r2SCAN+U+rVV10 gives KMnAsCl6 in P312 an electrons per atom (filled shells, As 4p) of 2.2, an electrons per atom (filled shells, Cl 3p) of 5.5 and a band centre from the valence band top (filled shells, Cl 3p) of -2.13 eV.